With DFT (LDA), we obtain for a neutral Cu-on-Al antisite defect (CuAl) (site 1 of 3) in PtCuAl6 [P4/mmm] (32-atom cell) a DOS near E_F (about ±0.4 eV) of 0.373 states/eV per atom. Calculations on P substituting for C in Y6In2C [Fm-3m] (1 in 4) with r2SCAN+SOC yield a DOS near E_F (about ±0.4 eV) of 0.693 states/eV per atom. With DFT-PBEsol, we obtain for Au6InSb [Pmm2] a DOS near E_F (about ±0.4 eV) of 0.283 states/eV per atom. Calculations on L12 PtNi3 [Pm-3m] with optPBE-vdW yield a DOS near E_F (about ±0.4 eV) of 1.537 states/eV per atom, a spin polarisation of the electronic states near the Fermi level of -45.71 % and a maximum atom-resolved spin moment of 0.651 μ_B. Calculations on Mo2C [P-31m] with DFT-PBEsol yield a DOS near E_F (about ±0.4 eV) of 0.650 states/eV per atom. With DFT-r2SCAN, we obtain for a neutral Y-on-Rh antisite in Y5Rh2Pd [Fmmm] (32-atom cell) a DOS near E_F (about ±0.4 eV) of 0.937 states/eV per atom. Calculations on Cd on the Zn site (CdZn) in Mg3PtPd2Zn3 [P-62m] (1 in 9) with BEEF-vdW yield a DOS near E_F (about ±0.4 eV) of 0.347 states/eV per atom. Calculations on Bi on the Sn site (BiSn) in Au8Sn [I4/mmm] (1 in 8) with DFT-PBEsol yield a DOS near E_F (about ±0.4 eV) of 0.326 states/eV per atom. Calculations on MgAgO2 [Cmmm] with LDA (VWN) yield a DOS near E_F (about ±0.4 eV) of 0.274 states/eV per atom. With r2SCAN+SOC, we obtain for a neutral I vacancy (VI) (site 1 of 2) in Cs2NbClI5 [I4mm] (36-atom cell) a DOS near E_F (about ±0.4 eV) of 0.759 states/eV per atom. Calculations on Nb substituting for Ta (site 1 of 2) in Ta2MoSi2C5 [P3m1] (12.5% Nb) with v2-sregTM yield a DOS near E_F (about ±0.4 eV) of 0.424 states/eV per atom. With DFT-PBEsol, we obtain for Sr2TaNb4CO8 [Imma] (close pair) a DOS near E_F (about ±0.4 eV) of 0.251 states/eV per atom. With rMS-RPBEl, we obtain for ScSi [P21/m] a DOS near E_F (about ±0.4 eV) of 0.500 states/eV per atom. With DFT (LDA), we obtain for a neutral Rh-on-vanadium antisite defect (Rh_V) in VRh3 [P63/mmc] (24-atom cell) a DOS near E_F (about ±0.4 eV) of 0.893 states/eV per atom. Calculations on Ga on the Al site (GaAl) (next to 3 Al and 5 Au) in Sr2Au5Al5 [Pmmm] (1 in 10) with DFT-PBEsol yield a DOS near E_F (about ±0.4 eV) of 0.375 states/eV per atom. Calculations on ScZr3Sb2P2 [Cm] with DFT-r2SCAN yield a DOS near E_F (about ±0.4 eV) of 0.441 states/eV per atom. Calculations on BaNi4O8 [R-3m] with DFT-PBEsol yield a DOS near E_F (about ±0.4 eV) of 0.662 states/eV per atom, a spin polarisation of the electronic states near the Fermi level of 54.07 % and a maximum atom-resolved spin moment of 0.723 μ_B. With BEEF-vdW, we obtain for Ti2Ru3Ga [P4/mmm] (remark: doubtful) a DOS near E_F (about ±0.4 eV) of 0.430 states/eV per atom. With DFT-r2SCAN, we obtain for a neutral Pt-on-In antisite defect (PtIn) in Pt9ZnIn2 [P4/mmm] (24-atom cell) a DOS near E_F (about ±0.4 eV) of 0.844 states/eV per atom. Calculations on SrRh2Ga2 [Cmme] with DFT-r2SCAN yield a DOS near E_F (about ±0.4 eV) of 0.385 states/eV per atom. With r2SCAN+rVV10, we obtain for TaMoN [P4/nmm] a DOS near E_F (about ±0.4 eV) of 0.269 states/eV per atom. With DFT-PBEsol, we obtain for a neutral Ni vacancy (VNi) in MoNiCu [P-6m2] (36-atom cell) a DOS near E_F (about ±0.4 eV) of 0.495 states/eV per atom. With HISS, we obtain for Rb2AcOsO6 [Fm-3m] a DOS near E_F (about ±0.4 eV) of 0.455 states/eV per atom. Calculations on Co3Al [Fm-3m] with DFT-PBEsol yield a DOS near E_F (about ±0.4 eV) of 1.164 states/eV per atom, a spin polarisation of the electronic states near the Fermi level of -64.52 % and a maximum atom-resolved spin moment of 1.723 μ_B.